Compound & Symmetry & Case & Theory & Remark & Result \\
\hline
MoGeO2 & R-3m & -3% uniaxial strain along [11-20], other dimensions held & HSE06 & doubtful & density of states within about 0.2 eV of the Fermi level 0.272 states/eV per atom; energy relative to the unstrained cell 11.61 meV/atom \\
Co2FeGa & P4/mmm & on the lattice of Co2FeAl & r²SCAN+SOC & - & density of states within about 0.2 eV of the Fermi level 0.382 states/eV per atom; largest spin moment on one atom 2.952 μB; largest orbital moment on one atom, in size 0.041 μB \\
RuGe2 & C2/m & at 20 GPa & LDA & - & density of states within about 0.2 eV of the Fermi level 0.189 states/eV per atom \\
SrAg5 & P6/mmm & -1.5% biaxial strain in the (11-20) plane & HSE06 & - & density of states within about 0.2 eV of the Fermi level 0.329 states/eV per atom; energy relative to the unstrained cell 3.558 meV/atom; mean in-plane stress, positive in tension -1.537 GPa \\
Hf4PtRh & P4/mmm & - & r2SCAN & - & density of states within about 0.2 eV of the Fermi level 0.660 states/eV per atom; Drude plasma energy (mean over directions) 4.820 eV; Drude plasma energy (in the basal plane) 5.002 eV; Drude plasma energy (along c) 4.435 eV; resistivity times mean free path, ρλ (mean over directions) 11.24 10⁻¹⁶ Ω m²; resistivity times mean free path, ρλ (in the basal plane) 10.62 10⁻¹⁶ Ω m² \\
Al2P & P-3m1 & - & r²SCAN+rVV10 & - & density of states within about 0.2 eV of the Fermi level 0.359 states/eV per atom \\
Ti2WNi & P4/mmm & - & HSE06 & - & density of states within about 0.2 eV of the Fermi level 0.618 states/eV per atom; mean Fermi velocity 4.740 10⁵ m/s \\
Hf3ZrN & Pm-3m & - & HSE06 & - & density of states within about 0.2 eV of the Fermi level 0.667 states/eV per atom \\
Pt2Cu3 & R-3m & +2.4% biaxial strain in the (0001) plane & HSE06 & - & density of states within about 0.2 eV of the Fermi level 0.296 states/eV per atom; energy relative to the unstrained cell 17.69 meV/atom; mean in-plane stress, positive in tension 7.871 GPa \\
Pt4SiP & R-3m & on the lattice of Rh4SiP & r²SCAN+SOC & - & density of states within about 0.2 eV of the Fermi level 0.631 states/eV per atom \\
LiPtH & P4/mmm & - & r²SCAN+SOC & - & density of states within about 0.2 eV of the Fermi level 0.137 states/eV per atom \\
YGaH6 & R-3m & - & LDA & - & density of states within about 0.2 eV of the Fermi level 0.128 states/eV per atom \\